First-principles data

HfZrTiTeS5 in #1
functional: HSE06+D3(BJ)
cell volume per atom: 21.8 A^3/atom